stepped Si(001)-(2×1) with rebonded SB steps, H-terminated except at the reaction site, reaction NH3(g) → NH2* + H* (dissociative adsorption) at the two atoms of the upper terrace's last dimer (bare Si and bare Si), surface supercell of 4.73 nm² by rev-vdW-DF2//r²SCAN+rVV10 (remark: r2SCAN+rVV10 missed its lab check on barriers) → activation barrier relative to the adsorbed state 0.70 eV, E_TS relative to separated reactants -0.45 eV, reverse activation barrier E_a(rev) 1.67 eV
polar orthorhombic (Pca21) HfO2 with Ca on 3.12% of the cation sites and compensating vacancies on 1.56% of the O sites, (001) film at -1% biaxial strain, one quasi-random Hf31CaO63 cell by r²SCAN+rVV10 → ECN(Ca) 5.9, d_mean(Ca), bond length 2.281 Å, ECN(Hf) 6.7, d_mean(Hf), bond length 2.121 Å, ECN(O) 3.4, d_mean(O), bond length 2.121 Å